Simulation summary

| crystal | space group | case | theory | work function [eV] |
|---|---|---|---|---|
| YCoRuGe2 | I-4m2 | (100) surface, 8.1 Å film | r2SCAN | 4.4 |
| In2AgBa2 | C2/m, No. 12 | (010) facet, thickness t = 10.4 Å | r2SCAN | 2.9 |
| AlAu8 | I4/mmm, No. 139 | (101) facet, thickness t = 14.4 Å | BEEF-vdW | 5.1 |
| AgSr8 | I4/mmm, No. 139 | (001) facet, thickness t = 4.4 Å | HISS | 2.6 |
| Sn2CuSr | - | film with its surfaces parallel to the (001) planes, ca. 9 Å thick, outermost tin exchanged for lead | r2SCAN | 3.8 |
| Nb5Se4 | I4/m | (101) surface, 6.4 Å film | HSE06 | 3.8 |
| Hf5CN4 | C2/m, No. 12 | (100) facet, thickness t = 4.6 Å | PBEsol | 4.2 |
| C1b MnNiSb | - | (110) facet, thickness t = 10.3 Å | LDA | 4.5 |